Computed values

formula & case & method & remark & lowest harmonic frequency in the band [cm^-1] & ω$_{harm}$ (highest mode of the band) [cm^-1] \\
\hline
β-Si$_{3}$N$_{4}$(10$\bar{1}$0) covered with NH$_{2}$ (4.5 nm⁻²) and NH (4.5 nm⁻²) & band of the rock of CH3 bonded to Si (mixed with the antisymmetric Si-C stretch of CH3 bonded to Si; the 2nd highest in wavenumber of 3 such; 2 modes per cell) at the reacting site after the step N-H* + SiMe3(NMe2) → N-SiMe3* + HNMe2, simulation cell of 1.3 nm² & r2SCAN+rVV10 & such values missed their lab check in r2SCAN+rVV10; the product may have lower forms & 765 & 781 \\
clean Mo(110) surface & band of the symmetric stretch of H bonded to Mo and Si (mixed with the antisymmetric stretch of H bonded to Mo and Si; 2 modes per cell) at the reacting site after the step SiH4 → SiH3* + H*, simulation cell of 1.1 nm² & r2SCAN+rVV10 & such values missed their lab check in r2SCAN+rVV10; the product may have lower forms & 1509 & 1515 \\
hydroxylated (001) surface of monoclinic HfO$_{2}$ with 7.6 bridging OH groups per nm² & band of the bend of OH bonded to two Hf (the lower in wavenumber of 2 such; 3 modes per cell) at the reacting site before the step O-H* + O-MoO2Cl* → (O)2MoO2* + HCl (earlier: MoO2Cl2 binds at O-H and loses Cl as HCl), simulation cell of 1.1 nm² & r2SCAN+rVV10 & such values missed their lab check in r2SCAN+rVV10 & 760 & 781 \\
α-cristobalite SiO2(101) with 4.9 single silanols per nm² & band of the rock of CH3 bonded to Si (mixed with the antisymmetric Si-C stretch of CH3 bonded to Si; motion of the slab's own bonds; the 3rd highest in wavenumber of 3 such; 2 modes per cell) at the reacting site before the step O-SiMe3* + ZrCp(NMe2)3 → O-Zr(C5H5)(NMe2)2* + SiMe3(NMe2) (earlier: SiMe3(NMe2) binds at O-H and loses NMe2 as HNMe2), 1.6 nm² cell & r2SCAN+rVV10 & such values missed their lab check in r2SCAN+rVV10; less sure, as it couples to atoms that were held & 665 & 694 \\